Computed values

HSE06 on r²SCAN+rVV10 geometries gives w-ZnO with 8.33% Se on the anion sublattice (stress-free conditions, Zn₄₈O₄₄Se₄ computational cell, 48 formula units reversing polarization by the lowest-barrier unconstrained path located) a theoretical band gap (at the transition state) of 2.12 eV.

DFT-r2SCAN predicts that Cu (space group Fm-3m) (in uniaxial strain normal to (100), lateral lattice held) (remark: past the first instability in r2SCAN) has a relative change in volume ΔV/V_0 under 15% tensile strain of 15.0 %.

r²SCAN+rVV10 predicts that the band of the O-H stretch of hydrogen-bonded OH bonded to Si (the 2nd highest in wavenumber of 3 such; one mode per cell) at the reacting site after the step O-H* + SiMe3(OEt) → O-SiMe2(OEt)* + CH4 on amorphous SiO₂ slab bearing 4.1 OH per square nanometer of surface (1.5 nm² per periodic cell) (remark: such values missed their lab check in r2SCAN+rVV10; one small patch, and a learned potential made the glass; the product may have lower forms; rough for a hydrogen-bonded group) has an anharmonic frequency (Morse estimate) of 3127 1/cm.

PBEsol on r²SCAN geometries predicts that N on O's site (4.5 Å into the monoclinic HfO2(010) from the electrode's outer plane; nearest its centre are N at 0.0 Å, Hf at 2.0 Å and Hf at 2.0 Å) in a stack of monoclinic HfO2(010) between Mo(110) electrodes with 5.6 more O per nm² (remark: atoms' shifts narrowly missed their lab check; one small model of the interface) has an initial-state contribution to the defect-induced O 1s binding-energy shift of an atom 2.8 Å from the defect's center of -0.10 eV, an initial-state O 1s BE shift due to the defect for the atom with the lower of 2 distinct values 3.0 Å from its center of -0.15 eV, a defect-induced O 1s XPS binding energy shift in the initial-state approximation, averaged over the 2 atoms forming the higher-valued of 2 sets located 3.0 Å from the center of the defect of -0.09 eV, an initial-state contribution to the defect-induced O 1s binding-energy shift of an atom 3.1 Å from the defect's center of -0.11 eV, an initial-state O 1s BE shift due to the defect for the atom with the lower of 2 distinct values 3.4 Å from its center of -0.11 eV and a defect-induced O 1s XPS binding energy shift in the initial-state approximation for the one atom of the higher-valued of 2 types located 3.4 Å from the center of the defect of -0.02 eV.

HSE06+D3(BJ)//r²SCAN+rVV10 gives a supported Ru cluster (2 atoms) on clean TiO₂(110) in the rutile structure (most stable cluster geometry obtained, surface reaction not included) (remark: the same calculation in r2SCAN+rVV10 missed its lab check; depends on the slab's thickness) an average binding energy per atom of the supported cluster, free-atom reference (positive = bound) of 2.97 eV.

DFT-HSE06 gives the Mg–C complex (Mg_Hf–C_O) in monoclinic HfO₂ (charge -1, spin 1/2, on the O site with 3 Hf at a mean 2.08 Å, about C1 symmetry, nucleus: Hf with 6 O at 1.98 to 2.32 Å and 1 C at 2.47 Å, 2.47 Å from the atom with the most spin) (remark: this charge is never the stable one; the isotropic part lacks core polarization) a ¹⁷⁷Hf Fermi contact hyperfine interaction of 56.3 MHz and a ¹⁷⁷Hf anisotropic hyperfine parameter b (A∥ = a + 2b) of 4.62 MHz.

DD-PBE0 on HSE06 geometries gives the Cu–La complex (Cuᵢ–La_Al) in alpha-Al₂O₃ (charge +3, spin 1, about C1 symmetry, nucleus: O with 1 Cu at 1.87 Å, 3 Al at 1.89 to 2.11 Å and 1 La at 2.53 Å, 1.87 Å from the atom with the most spin) a ¹⁷O A_iso of -20.2 MHz, an A_dip(¹⁷O) (A∥ = A_iso + 2A_dip) of -17.4 MHz, a C_Q(¹⁷O) of -3.92 MHz and a local spin population from Voronoi analysis of 0.185 electrons.

r²SCAN+rVV10//rev-vdW-DF2 gives Ni(dmap)2 adsorbed on Al/Ni-terminated NiAl(110) precovered with 12.2 Al per nm² (1.64 nm² cell, dmap: 1-dimethylamino-2-propoxide) (remark: the same calculation in rev-vdW-DF2 missed its lab check on clean surfaces) an adsorption energy (negative values indicate binding) of -2.80 eV and an adsorption energy penalty vs. the clean surface (positive = weaker binding) of -0.30 eV.

r²SCAN+rVV10 gives the reaction Ga(HCOO)* + F* + HCOOH(g) → Ga(HCOO)2* + HF(g) at a top Ga atom (originally bonded to 6 F) on GaF₃(011̄2) (6-fold coordinated site) (2.01 nm² slab cell) (remark: not checked against measurements; a state may be metastable) an energy of reaction for ligand uptake of -0.45 eV.

TASK gives V_Al near the interfaces of Si₃N₄ on polar-terminated Al₀.₂₅Ga₀.₇₅N (site 5.8 Å inside Al₀.₂₅Ga₀.₇₅N from interface 1, where the metal face (0001) of Al₀.₂₅Ga₀.₇₅N meets Si₃N₄, with 4 N nearest neighbours) (remark: one site in one model; a metastable level in HSE06; the defect moves or rebonds away from this site; the same calculation in HSE06 missed its lab check) a Fermi level position above the Al₀.₂₅Ga₀.₇₅N VBM where the stable charge state changes between +3 and +2 of 0.78 eV.

ωB97M(2) with measured sublimation enthalpies gives the reaction Ir(acac)3(g) + 3 chd(g) → Ir(s) + 7/2 C6H6(g) + 6 CH3CHO(g) (acac: acetylacetonate, chd: 1,3-cyclohexadiene) (remark: the same calculation in ωB97M-V missed its lab check) an enthalpy change of the reaction at 298 K of 0.87 eV.

r²SCAN+rVV10 predicts that Ga-doped wurtzite Zn₀.₆₇Mg₀.₃₃O with Ga on 8.33% of cation sites and charge-compensating vacancies on 4.17% of cation sites (zero stress, single Zn₂₆Mg₁₆Ga₄O₄₈ SQS, lowest-energy unconstrained switching path found, 48 f.u. reversed) (remark: not checked against measurements) has a transition-state energy for polarization switching, relative to the initial polar state of 18.4 meV per formula unit.

r²SCAN+rVV10 predicts that a free-standing (110) slab of monoclinic (P21/c) Hf₀.₅Zr₀.₅O₂ with 8 cation layers (Hf/Zr alternating plane by plane, after adsorption of 3 HF per side per 38 Å² cell) (remark: not checked against measurements; sensitive to the arrangement of H) has an ECoN in cation layer 7 (numbered from the side with the higher vacuum level) of 6.8 and an ECoN in cation layer 8 (numbered from the side with the higher vacuum level) of 6.4.

DFT-HSE06 predicts that the Sn–As complex (Sn_Ga–As_Ga) in GaAs (charge 0, spin 1/2, about Cs symmetry, nucleus: As with 2 Ga at 2.45 Å and 1 Sn at 2.57 Å, 3.24 Å from the atom with the most spin) has an eQV_zz/h at the ⁷⁵As nucleus of 99.4 MHz, an asymmetry parameter of the electric-field-gradient (EFG) tensor of 0.49, a local spin population from Voronoi analysis of 0.025 electrons, a N_s↑ − N_s↓ in the atom's PAW sphere of 0.004 electrons, a site-projected net spin of p character (PAW sphere) of 0.004 electrons and an integrated d spin density inside the atomic PAW sphere of 0.001 electrons.

HSE06 on r²SCAN geometries gives an excess Al atom in non-crystalline GeS₂ (charge state +3, E_F at midgap, averaged over the lowest-energy site of each cell) (remark: not checked against measurements; a learned potential made the glass; the guest binds to a flaw of the glass in some cells) an E_sol (ref. free Al atom) of -2.75 eV.

ωB97M-V//ωB97X-D3(BJ) gives the gas-phase reaction CoCp(CO)2 + SiF(OSiH3)3 → CoF(CO)2 + Si(OSiH3)3(cyclo[CHCHCHCHCH]) (second reactant: a molecular model of a fluoride; surface modeled: silica) (remark: not checked against measurements; another of the model's groups binds in the highest saddle, which may lie too low) a H(TS) − ΣH(isolated starting reactants) at 298 K for step 2 of 2 on the singlet path of 196.3 kJ mol⁻¹.